DFT results

| compound | space group | system | functional | work function φ [eV] |
|---|---|---|---|---|
| Ca3Mg4Y2 | P-3m1 | (11-20) surface, 11.0 Å film | r2SCAN+SOC | 3.30 |
| ordered Hf0.5Ti0.5N | P6_3/mmc | (11-20) face, 4.6 Å film | r2SCAN+SOC | 3.32 |
| Nb8Ni | I4/mmm | (110) face, 6.8 Å film | r2SCAN+rVV10 | 4.72 |
| Zr3GeO | Cmcm | (100) face, 7.0 Å film | r2SCAN+D3(BJ) | 3.14 |
| Ag2ZnIn | I4/mmm | (100) face, 6.2 Å film | HSE06 | 4.11 |
| RuIn3 | P4_2/mnm | (100) face, 14.0 Å film | vdW-DF3-opt2 | 4.25 |
| Ru2CoNi2Al5 | P4mm | (110) face, 8.3 Å film | PBEsol | 4.90 |
| ordered Hf0.5Zr1.5Pd | P4mm | (110) face, 4.7 Å film | r2SCAN | 3.93 |